Calculated properties

| compound | symmetry | method | result |
|---|---|---|---|
| BaTc₂O₈ | C2/m | r2SCAN + SOC | valence spin splitting 0.00 meV; valence spin splitting coefficient α 0.00 eV Å; conduction spin splitting 0.00 meV; conduction spin splitting coefficient α 0.00 eV Å |
| K₂NaPaSe₄ | P2/m | r2SCAN+rVV10 shifted to the HSE06 gap | computed onset above band gap 0.25 eV; onset of direct absorption at 10 per μm 2.81 eV; direct absorption at 589 nm 0.00 per μm; efficiency of an ideal solar cell 0.5 μm thick by direct absorption 10.2 % |